{"compound": "ordered Mo0.5W0.5N", "space_group": "P3m1", "method": "DFT-PBEsol", "density of states within about 0.4 eV of the Fermi level [states/eV per atom]": 0.458}
{"compound": "WReO6", "space_group": "P4/mmm", "system": "started as Pmm2", "method": "DFT-PBEsol", "density of states within about 0.4 eV of the Fermi level [states/eV per atom]": 0.166, "energy relative to the P4/mmm structure [meV/atom]": 0.00}
{"compound": "CdCo6Ge6", "space_group": "P6/mmm", "method": "DFT-PBEsol", "density of states within about 0.4 eV of the Fermi level [states/eV per atom]": 0.592}
{"compound": "Ta2Pt3SSe9", "space_group": "P3m1", "method": "LAK", "density of states within about 0.4 eV of the Fermi level [states/eV per atom]": 0.305}
{"compound": "CrTiVN3", "space_group": "P-3m1", "method": "DFT (LDA)", "density of states within about 0.4 eV of the Fermi level [states/eV per atom]": 0.926, "largest spin moment on one atom [μB]": 0.000}
{"compound": "Si7C3Ge4", "space_group": "Imm2", "system": "at 10 GPa", "method": "DFT-r2SCAN", "density of states within about 0.4 eV of the Fermi level [states/eV per atom]": 0.097}
{"compound": "GaB5P3As3", "space_group": "P3m1", "system": "+1.5% uniaxial strain along [0001]", "method": "DFT-r2SCAN", "density of states within about 0.4 eV of the Fermi level [states/eV per atom]": 0.172}
{"compound": "elemental iron", "space_group": "I4/mmm", "method": "SCAN", "density of states within about 0.4 eV of the Fermi level [states/eV per atom]": 1.060, "largest spin moment on one atom [μB]": 2.181, "measured": "Fe (fcc, Fm-3m): ordered moment 0.7 μB (for Fe, metastable fcc phase)"}
{"compound": "Fe2OSe", "space_group": "Cmmm", "system": "+2% biaxial strain in the (001) plane", "method": "DFT-PBEsol", "density of states within about 0.4 eV of the Fermi level [states/eV per atom]": 1.041, "largest spin moment on one atom [μB]": 2.643, "mean in-plane stress, positive in tension [GPa]": 3.367}
{"compound": "Zr4AlN3", "space_group": "P63/mmc", "method": "DFT-PBEsol", "density of states within about 0.4 eV of the Fermi level [states/eV per atom]": 0.256}
{"compound": "CuAl5", "space_group": "Pmmn", "system": "at 1.5 GPa", "method": "DFT-r2SCAN", "density of states within about 0.4 eV of the Fermi level [states/eV per atom]": 0.366}
{"compound": "Hf2Ta3WC6", "space_group": "Cm", "system": "+1% biaxial strain in the (001) plane", "method": "DFT-PBE", "density of states within about 0.4 eV of the Fermi level [states/eV per atom]": 0.317, "energy relative to the unstrained cell [meV/atom]": 4.121, "mean in-plane stress, positive in tension [GPa]": 5.845}
{"compound": "ordered FeGe0.5Si0.5", "space_group": "P-6m2", "system": "+2% biaxial strain in the (0001) plane", "method": "DFT-PBE", "density of states within about 0.4 eV of the Fermi level [states/eV per atom]": 0.840, "spin polarisation near the Fermi level [%]": -58.20, "largest spin moment on one atom [μB]": 1.166}
{"compound": "magnetite (triiron tetraoxide)", "space_group": "Fd-3m", "system": "-0.8% biaxial strain in the (001) plane", "method": "DFT-PBEsol", "remark": "doubtful", "density of states within about 0.4 eV of the Fermi level [states/eV per atom]": 0.450}
{"compound": "Au9InSn2", "space_group": "P2", "system": "+2.4% biaxial strain in the (001) plane", "method": "DFT-PBEsol", "density of states within about 0.4 eV of the Fermi level [states/eV per atom]": 0.322, "mean in-plane stress, positive in tension [GPa]": 1.923}
{"compound": "CoNi3Si8", "space_group": "C2/m", "system": "+1% uniaxial strain along [010]", "method": "DFT-PBE", "density of states within about 0.4 eV of the Fermi level [states/eV per atom]": 0.196}
{"compound": "Cr2MoO9", "space_group": "Cmmm", "method": "DFT-PBE", "density of states within about 0.4 eV of the Fermi level [states/eV per atom]": 0.359}
{"compound": "TaNbCN", "space_group": "P-6", "system": "+1.5% biaxial strain in the (11-20) plane, other dimensions held", "method": "DFT-r2SCAN", "density of states within about 0.4 eV of the Fermi level [states/eV per atom]": 0.331}
{"compound": "Zr4Ti2NbN7", "space_group": "R-3m", "system": "+1% biaxial strain in the (0001) plane", "method": "DFT-PBEsol", "density of states within about 0.4 eV of the Fermi level [states/eV per atom]": 0.396}
{"compound": "CoNiSi4", "space_group": "P4/nmm", "method": "DFT-r2SCAN", "density of states within about 0.4 eV of the Fermi level [states/eV per atom]": 0.182}
{"compound": "ordered WGe0.5Si1.5", "space_group": "Pm", "system": "+1.5% uniaxial strain along [001]", "method": "DFT (LDA)", "density of states within about 0.4 eV of the Fermi level [states/eV per atom]": 0.165}
{"compound": "Ag2Cu7Sn2Bi", "space_group": "P3m1", "method": "r²SCAN+D3(BJ)", "density of states within about 0.4 eV of the Fermi level [states/eV per atom]": 0.227}
{"compound": "In3Cu5O4", "space_group": "Cm", "method": "DFT-PBE", "remark": "doubtful", "density of states within about 0.4 eV of the Fermi level [states/eV per atom]": 0.204}
{"compound": "Sb3B5N8", "space_group": "P3m1", "system": "on the lattice of Al3B5N8", "method": "PBE+D3(BJ)", "density of states within about 0.4 eV of the Fermi level [states/eV per atom]": 0.130}